Calculated properties

## Rb₃Na₆SbAs₂O₁₂ (space group I222, No. 23)
MACE-MPA-0 (machine-learned potential) results
Hill shear modulus: 18.93 GPa
E_VRH: 48.77 GPa
highest Gamma-point phonon wavenumber of the calculated cell: 766.0 cm-1
ΔE_mix vs. I-42m RbNa₂SbO₄ and I-42m RbNa₂AsO₄: 2.481 meV per atom
polycrystalline Poisson's ratio ν (Hill average): 0.288
longitudinal acoustic velocity (polycrystalline average): 4.277 km/s

## Ru₃Rh₃Co (space group R3m, No. 160), Cu_Ru defect (site 3 of 3), 16.7% Cu
PBEsol+DMFT results
maximum dynamically screened moment of a d shell in the paramagnetic state: 0.871 Bohr magnetons
largest instantaneous d-shell moment m_inst: 1.693 Bohr magnetons